Calculated properties

When Sr2ZrTiO6 (P4mm) is calculated with HSE03, the computed band gap is 3.2 eV.

We ran DFT-LDA on monoclinic Ta$_2$Nb$_2$CN$_3$ (Cm) and found that its density of states within about 0.2 eV of the Fermi level is 0.358 states/eV per atom.